Simulation summary

Task: estimate the PBEsol result for CoAlO3 (#148).
Answer: average volume per atom 8.5 A^3/atom

Q: What does CHGNet 0.3.0 (machine-learned potential) give for the (111) surface of Ti (Fm-3m) (14.2 Å film)?
A: The surface energy per unit area is 0.61 J/m2.
In the lab, Ti (phase not stated) shows a mean surface energy of 1.69 J/m² (solid-vapor, at the melting point).

Q: What does PBE give for a neutral In-on-Sb antisite defect in In2AsSb (#156) ((0001)-oriented, in-plane biaxial strain of +1%, supercell size 36 atoms)?
A: The average outward displacement of the defect's nearest neighbors is 0.006 Å and the largest atomic shift in the host crystal is 0.099 Å.

Task: estimate the PBE+D3(BJ) result for InSbSe3 (R3m).
Answer: unit cell dimension a 4.006 Å, lattice constant c 27.59 Å, D_calc 6.152 g cm⁻³, avg. NN distance rNN 2.764 Å and average interlayer spacing 9.197 Å
In experiments on InSbSe3 (α, orthorhombic), the density is 6.11 g/cm³ (calculated from lattice parameters).

Q: What does r2SCAN give for KCrSb2S7 (#5)?
A: The magnetization M is 0.27 Bohr magnetons per atom.

Q: What does rev-vdW-DF2 give for V substituting for W (next to 6 Se) in W2Mo2Se3Te5 (P3m1) (16.7% V)?
A: The unit cell dimension a is 3.452 Å, the lattice constant c is 27.15 Å, the mean distance between the dopant and its 6 nearest neighbours is 2.529 Å and the relative change in volume per atom is -0.683 %.

Q: What does r2SCAN give for the (001) surface of Na4IrO4 (I4/m) (4.8 Å film) (remark: doubtful: it includes the strain energy of another functional's geometry)?
A: The surface energy per unit area is 0.39 J/m2.

Task: estimate the r2SCAN result for Si on the P site in Al4PAs2Sb (#111) (substituted fraction x = 1/8).
Answer: unit cell dimension a 5.754 Å, lattice constant c 5.770 Å, mean distance between the dopant and its 4 nearest neighbours 2.451 Å and relative change in volume per atom 0.384 %